r²SCAN gives SrCa2Ga4 in Immm (+2.4% biaxial strain parallel to (001)) (remark: doubtful: two programs disagree under PBEsol) a maximum first-shell Ga–neighbour separation r_max of 2.539 Å.
r²SCAN predicts that Sc2GaAlN4 in C2/m (under 8 GPa pressure) has a maximum first-shell Ga–neighbour separation r_max of 2.121 Å and a volumetric strain of -3.191 %.
r2SCAN+D3(BJ) gives InGaSe2Te in Cm (-1.5% biaxial strain parallel to (001)) a maximum first-shell Ga–neighbour separation r_max of 2.626 Å and a strain perpendicular to the (001) plane of 0.903 %.
r²SCAN gives GaAlB2N4 in Amm2 a maximum first-shell Ga–neighbour separation r_max of 1.889 Å.
r²SCAN predicts that Ga2SeTe2 in Cc (-0.5% biaxial strain parallel to (010)) has a maximum first-shell Ga–neighbour separation r_max of 2.688 Å and a strain perpendicular to the (010) plane of 0.242 %.
r2SCAN+D3(BJ) gives In3GaSe3S in Cm (under 2 GPa pressure) a maximum first-shell Ga–neighbour separation r_max of 2.611 Å and a volumetric strain of -5.812 %.
r²SCAN gives Li3Sc3Ag3Al2Ga in Imm2 (-1% biaxial strain in the (001) plane) a maximum first-shell Ga–neighbour separation r_max of 2.808 Å and a strain perpendicular to the (001) plane of 1.121 %.
r²SCAN gives ordered Ga2Te1.5Se1.5 in P1 (under 4 GPa pressure) a maximum first-shell Ga–neighbour separation r_max of 2.630 Å and a volumetric strain of -10.00 %.
r²SCAN gives In5GaAs3PSb2 in P1 (+1.2% biaxial strain parallel to (010)) a maximum first-shell Ga–neighbour separation r_max of 2.521 Å and a strain perpendicular to the (010) plane of -1.213 %.
HSE predicts that ordered Sc0.5Ga0.5N in P2/m (-1.2% biaxial strain parallel to (100)) has a maximum first-shell Ga–neighbour separation r_max of 2.219 Å and a strain perpendicular to the (100) plane of 0.822 %.
r²SCAN predicts that InGaPAs in Pmm2 (-3.6% uniaxial strain along [001]) has a maximum first-shell Ga–neighbour separation r_max of 2.458 Å and a ⟨ε⊥⟩ of 1.270 %.
r²SCAN gives Ga2AlBP4 in Amm2 (-3% uniaxial strain along [010]) a maximum first-shell Ga–neighbour separation r_max of 2.376 Å and a ⟨ε⊥⟩ of 0.695 %.